Computed values

Crystal  Space group  Case  Theory  Remark  ΔE_seg (site adjacent to the fault plane, nearest position, negative = segregation favored) [eV]
Ru  P63/mmc  As on Ru's site at the I2 stacking fault on (0001)  PBEsol on r2SCAN geometries  not checked against measurements  -0.570